r²SCAN predicts that an In atom (with a share of the trapped electrons; neighbours O at 2.13, 2.19, 2.21 and 2.29 Å; nearest metal In at 2.81 Å; 1.84 Å from the defect) at an O vacancy (charge 0; the missing O was bonded to 2 In and 1 Ga; nearest metals In at 1.7 Å, In at 1.8 Å, Ga at 2.2 Å, Ga at 2.9 Å and In at 3.4 Å) in amorphous InGaZnO4 of low density (5.24 g/cm³) (remark: a learned potential made the glass) has a defect-induced increase in the s-electron population of the atom's sphere of 0.14.